At the r²SCAN+rVV10 level, the reaction [C2H3O2]* + Ru(EtCp)(NC4H4) → EtCp* + [C2H3O2]Ru(NC4H4)* (Ru(EtCp)(NC4H4) = (ethylcyclopentadienyl)(pyrrolyl)ruthenium) at a full inhibitor layer of acetic acid (bound by AcOH → C2H3O2* + ½ H2; 7.6 per nm²) on Ru (0001), bare (surface cell area 1.57 nm²) (remark: not checked against measurements; from a constrained structure, not a true saddle) shows an apparent barrier (transition state vs. separated reactants) of 7.24 eV and a barrier height measured from the adsorbed state of 7.78 eV.
At the RPBE ΔSCF on r²SCAN+rVV10 geometries level, a Cl atom (bonded to Ta, and to Rh of the surface; one of 2 alike) of intact adsorbed TaCl5 on bare (111)-oriented rhodium surface (surface coverage 1.01 nm⁻²) (remark: not checked against measurements) shows a Cl 2p3/2 CLS w.r.t. Ta-bound Cl in TaCl5(g) (heavy-neighbour distance 2.32 Å, adsorbate-free surface WF added) of -1.67 eV.
At the r²SCAN molecular dynamics level, one impact of a neutral 6.8 eV Xe atom on clean (111)-oriented platinum surface (polar angle of incidence 30°, impact parameters of 1.53 Å and 1.72 Å with respect to two first-layer Pt atoms, surface temperature 0 K, depth counted downward from the top host atom) (remark: one trajectory, not a mean) shows a projectile's kinetic energy 122.6 fs into the simulation of 2.47 eV, a projectile's kinetic energy 158.6 fs into the simulation of 2.73 eV, a projectile's kinetic energy 218.6 fs into the simulation of 2.97 eV, a projectile's kinetic energy 248.6 fs into the simulation of 2.98 eV, a projectile's kinetic energy 278.6 fs into the simulation of 2.96 eV and a projectile's kinetic energy 338.6 fs into the simulation of 2.90 eV.
According to HSE06 ΔSCF, a Si atom (bonded to 4 O at 1.59 to 1.63 Å; 3.3 Å from the defect's centre; 1.4 Å into the amorphous SiO2 from the interface) at Ti on Hf's site (charge -1; spin moment 1 μB; at the interface) in a stack of amorphous HfO2 on an amorphous SiO2 substrate (remark: atoms' shifts narrowly missed their lab check; one small model of the interface; the mean of any spin-split line; includes a wider rearrangement of the stack; the frozen core made Si's shifts 12% too large in test molecules) has a XPS binding-energy shift of Si 2p from the same atom's defect-free value of -0.19 eV.
According to scalar-relativistic r²SCAN, an isolated neutral Ne–Mg atom pair (most stable electronic state found within the spin-unrestricted approach) has a N_α − N_β at R = 1.5 Å of 0.00, a N_α − N_β at R = 1.6 Å of 0.00, a N_α − N_β at R = 1.8 Å of 0.00, a N_α − N_β at R = 2 Å of 0.00, a N_α − N_β at R = 2.2 Å of 0.00 and a N_α − N_β at R = 2.4 Å of 0.00.
At the binary-encounter-Bethe (BEB) theory on Hartree-Fock orbitals with an ωB97M-V threshold level, gaseous Ru(dmbd)(CO)3 (name: tricarbonyl(2,3-dimethylbutadiene)ruthenium) (remark: not checked against measurements; Hartree-Fock's electronic state may differ from DFT's) shows a total ionization cross section at an incident electron energy of 10 eV of 0.381 Å², a total ionization cross section at an incident electron energy of 12 eV of 1.27 Å², a total ionization cross section at an incident electron energy of 15 eV of 3.15 Å², a total ionization cross section at an incident electron energy of 20 eV of 7.82 Å², a total ionization cross section at an incident electron energy of 30 eV of 16.2 Å² and a total ionization cross section at an incident electron energy of 50 eV of 23.9 Å².
According to rev-vdW-DF2, SiH3CH3 adsorbed on Si-terminated IrSi(011) (axes b < a < c) precovered with 3.2 (Cp) per nm² (supercell area of 1.57 nm²) has a r(C–H) within the adsorbate of 1.10 angstrom, a r(C–Si) within the adsorbate of 1.88 angstrom and a r(Si–H) within the adsorbate of 1.50 angstrom.
According to HSE06 (relaxed in HSE06), the O-site Cl dopant in amorphous InGaZnO (In/Ga/Zn = 5/1/3) (O site with d(O–Ga) = 1.88 Å and d(O–In) = 2.16, 2.18, 2.23 Å in the defect-free cell) (remark: a learned potential made the glass; not checked against measurements; one site in one model) has a (1-/1+) CTL below the CBM of -0.88 eV.
According to ωB97M-V//ωB97X-D3(BJ), the gas-phase dissociation CoMe(CO)3⁺ → Co(CO)3⁺ + CH3 (remark: not checked against measurements; far from the other functionals; the double hybrid and the other functionals disagree) has a dissociation energy D_0 of 1.42 eV.
According to rev-vdW-DF2//r²SCAN+rVV10, HfCl4 adsorbed on a full inhibitor layer of ethanol (bound by EtOH + OH* → C2H5O* + H2O; 5.6 per nm²), less one molecule per cell, on native copper oxide modeled as Cu2O(100) with 5.6 bridging OH nm⁻² (surface cell area 1.43 nm²) (remark: not checked against measurements) has a non-dissociative adsorption energy (negative if bound) of -0.65 eV.
At the transition-state theory on rev-vdW-DF2//r²SCAN+rVV10 level, the reaction O-H* + RuCpEt(CO)2 → O-Ru(C5H5)(CO)2* + C2H6 (RuCpEt(CO)2 = dicarbonyl(cyclopentadienyl)(ethyl)ruthenium) on amorphous TiO2 with 4.1 OH per nm² (1.46 nm² cell, gas at 10 Pa) (remark: this method missed its lab check on sticking probabilities; one patch of a glass that a learned potential made) shows an Arrhenius activation energy of the reaction from the adsorbed state at 250 °C of 0.92 eV, a log10 of the surface reaction rate constant relative to the adsorbed state, k in s⁻¹, T = 250 °C of 3.7, a lg(k_rev/s⁻¹), T = 250 °C of -1.4 and a log10 of the reactive sticking probability at 250 °C of -7.5.
At the r²SCAN+rVV10 level, a Cl atom (bonded to B, and to Hf of the surface; one of 2 alike) of intact adsorbed BCl3 on bare monoclinic HfO2(-111) (coverage 0.76 per nm²) shows a chlorine–boron bond length of 2.02 angstrom, a distance from adsorbate Cl to the bonded surface Hf atom of 2.71 angstrom and a z − z(top heavy atom of the adsorbate-free surface) of 1.2 angstrom.
At the RPBE ΔSCF on r²SCAN+rVV10 geometries level, an F atom (bonded to W, and to Si of the surface; F-W 2.13 Å, F-surface Si 1.83 Å) of intact adsorbed WF6 on bare NiSi(010), in the setting Pnma, whose b is the shortest axis (coverage 0.89 per nm²) (remark: not checked against measurements; the thin slab distorts; the surface is metastable, as it has a lower form; partly dissociated, with a bond stretched by over 18%; at best metastable, as a reacted form is lower) shows a ΔBE(F 1s) vs. F bonded to W in WF6(g) (adsorbate-free surface work function Φ added) of -3.62 eV.
According to RPBE on rescaled rev-vdW-DF2 geometries, the TaSi2(10-12) slab with one O atom substituted at the Ta site 4.2 Å below its Si-terminated surface (O displaced from the lattice site after relaxation) (remark: the same calculation in rev-vdW-DF2 missed its lab check on pure metals) has a substitution energy of O for Ta (O referenced to gas-phase H2O minus H2, Ta to solid Ta) of 4.32 eV.
At the PBEsol level, the band of the Si-Ge stretch of GeH3 bonded to Si (mixed with the motion of the slab's own bonds; 2 modes per cell) at the reacting site after the step Ge2H6(g) → GeH3* + GeH3* (at the two atoms of one dimer (bare Si and bare Si)) on Si0.25Ge0.75(001)(2×1) with chemisorbed H on all spectator sites (2.5 nm² surface cell) (remark: not checked against measurements; the product may have lower forms) shows an IR intensity per cell from the dynamic dipole normal to the surface of 0.0 km/mol.
According to HSE06 on r²SCAN+rVV10 geometries, a substrate-free ZrO2 film 8 cation layers thick, cut parallel to the (100) plane of the tetragonal P42/nmc crystal (indexed using lattice parameters 3.6, 3.6 and 5.2 Å, applied biaxial strain of +1.5%, nothing adsorbed) (remark: not checked against measurements; it may have no barrier to the lower form; only metastable; the k-mesh can miss a band edge) has an E_vac − E_CBM(bulk) averaged over both faces of 2.01 eV.
At the RPBE ΔSCF on r²SCAN+rVV10 geometries level, a C atom (bonded to 3 C and Ru; one of 2 alike) of intact adsorbed tricarbonyl(2,3-dimethylbutadiene)ruthenium on bare Mo(110) (coverage 0.89 per nm²) (remark: not checked against measurements; at best metastable, as a reacted form is lower; a charge-transfer final state, so the main line may lie higher) shows a core-level C 1s binding-energy shift (relative to C bonded to 3 C and Ru in gaseous Ru(dmbd)(CO)3, after adding the adsorbate-free surface's work function) of -1.53 eV.
At the r2SCAN level, Nb at the Si position (NbSi) in zinc-blende GeSi (remark: the spin is unsure) shows a no. of unpaired e⁻ (charge +1) of 0.0, a no. of unpaired e⁻ (charge 0) of 1, a no. of unpaired e⁻ (charge -1) of 2, a Nb site-projected magnetic moment inside the PAW augmentation sphere, defect charge 0 of 0.76 μB and a Nb site-projected magnetic moment inside the PAW augmentation sphere, defect charge -1 of 1.26 μB.
At the r2SCAN level, an In atom (neighbours O at 2.08, 2.14, 2.14, 2.18 and 2.24 Å; nearest metal Zn at 2.93 Å; 7.38 Å from the defect) at an O vacancy (charge +1; the missing O was bonded to 1 In and 3 Zn; nearest metals In at 2.2 Å, Zn at 2.4 Å, Zn at 2.5 Å, Zn at 2.6 Å and Zn at 3.3 Å) in amorphous InZnO_x (In/Zn = 1/2) (remark: not checked against measurements; a learned potential made the glass; the structure isn't a minimum in HSE06; it may ionize in a larger cell; this method's Ga and In couplings were 30 to 70% too small in two measured radicals; the isotropic part lacks core polarization; this form is never the stable one in HSE06) shows an isotropic hyperfine parameter a for In-115 of 17.2 MHz, a ¹¹⁵In hyperfine coupling tensor principal component (smallest in magnitude) of 16.8 MHz, a middle eigenvalue of the In-115 hyperfine matrix (ordered by magnitude) of 16.9 MHz and a principal hyperfine parameter A_ii of ¹¹⁵In (largest in magnitude) of 17.8 MHz.
At the B2GP-PLYP-D3(BJ)//ωB97X-D3(BJ) level, gaseous MoOCl(NMe2) (name: chloro(dimethylamido)oxomolybdenum) (remark: not checked against measurements) shows an anion vertical electron detachment energy (VEDE) of 1.44 eV.
At the r²SCAN ΔSCF on r²SCAN+rVV10 geometries level, a C atom (bonded to H, O and 2 C; one of 2 alike) of gaseous bis(1-dimethylamino-2-propoxo)nickel (Ni(dmap)2) (isolated molecule) (remark: its lab check passed, but lacked some of these elements) shows a C 1s ionization potential (IP, relative to vacuum, aligned to one experimental line) of 291.00 eV, a C 1s XPS peak shift in binding energy, referenced to C with 4 bonded H neighbours in CH4 vapour of 0.16 eV, an initial-state C 1s chemical shift referenced to C bonded to 4 H atoms in the free CH4 molecule of 1.36 eV and a core-hole screening part of the C 1s CLS relative to C coordinated to 4 H in an isolated CH4 molecule of -1.20 eV.
At the r2SCAN level, magnesium- and tin-codoped wurtzite AlN, with 16.7% and 16.7% of cation sites occupied, respectively (relaxed lattice parameters and positions (zero stress), one Al32Mg8Sn8N48 SQS, no configurational averaging) (remark: the same calculation in r2SCAN+rVV10 missed its lab check) shows an ε_∞,⊥ of 4.70 and an ε∞ (E ∥ c) of 4.92.
At the transition-state theory on r²SCAN+rVV10 with RPBE's prefactor level, a single Ni adatom at a B step (with a triangular microfacet) of Ni(111) (remark: this method missed its lab check on barriers; the prefactor is assumed, and may be tenfold off) shows a step-edge exchange rate per path for adatom descent at 25 °C of 7.4e+06 s⁻¹, a step-edge exchange rate per path for adatom descent at 100 °C of 9.4e+07 s⁻¹, a step-edge exchange rate per path for adatom descent at 250 °C of 1.7e+09 s⁻¹ and a step-edge exchange rate per path for adatom descent at 400 °C of 8.4e+09 s⁻¹.
According to r2SCAN, a Si dangling bond (backed by two Si and one Ge, a model of the Pb1 centre) near the interface of SiO2 on Si0.75Ge0.25(001) strained to the silicon lattice (1.0 Å into the Si0.75Ge0.25 from interface 1, total charge 0, reaction: Si-H + HF → Si-F + H2) (remark: one path at one site in one model; the reactants have a lower arrangement; not checked against measurements) has a ΔE_IS relative to a lone neutral passivated DB and HF gas of -0.11 eV.